Computed values

WC predicts that a (10$\bar{1}$0) surface slab of NbN (ca. 10 Å thick) has an electronic DOS in a window of about ±0.2 eV centered on the Fermi energy of 0.514 states/eV per atom.
r²SCAN predicts that the Zr$_{3}$Ga$_{2}$(100) surface (space group P4/mbm) (3.6 Å thick layer) has an electronic DOS in a window of about ±0.2 eV centered on the Fermi energy of 1.430 states/eV per atom.
GGA-PBE predicts that orthorhombic NiGe (space group Pnma) has an electronic DOS in a window of about ±0.2 eV centered on the Fermi energy of 0.287 states/eV per atom.
GGA-PBE predicts that the Co$_{2}$Cu(001) surface (space group P2/m) (6.2 Å thick layer) has an electronic DOS in a window of about ±0.2 eV centered on the Fermi energy of 0.976 states/eV per atom, a degree of spin polarisation around E$_{F}$ of -65.50 % and a largest on-site spin moment of 1.791 Bohr magnetons.